DFT results

We ran r²SCAN+rVV10 on NiAl(110)/Ca-terminated CaTiO3(010) (remark: this method failed a lab check: a work of adhesion's change between two substrates) and found that its work of separation (WoS) is 1.14 J/m2, its W_adh (upper limit 2 × metal surface energy) is 1.14 J/m2 and its Young contact angle θY is 116 degrees.
When TiPtSn(110) [F-43m] with a BN(0001) [P63/mmc] overlayer is calculated with r²SCAN+rVV10, the work of interfacial separation is 0.38 J/m2, the shortest nearest-neighbour distance across the interface is 2.75 angstrom and the interface dipole Δ is -0.99 eV.